Calculated properties

At the BSE on r²SCAN level, LiLuW2O8 (space group P2/c) shows a linear dichroism in O K-edge XAS of 2.45 Mb and a Bethe-Salpeter exciton binding energy E_b of the first O 1s absorption peak of 1.4 eV.